{"compound": "Sc2O3", "space_group": "R-3c", "method": "r2SCAN+U", "E_form [eV atom⁻¹]": -3.9, "lab value": "Sc2O3 (cubic, Ia-3): formation enthalpy -1909 kJ/mol"}